First-principles data

With r2SCAN, we obtain for Ag2In2S3O (#6) (remark: doubtful: the cell and its end members may not have kept one structure) an energy of mixing from AgInO2 and AgInS2 in the R-3m structure of 42.59 meV/atom.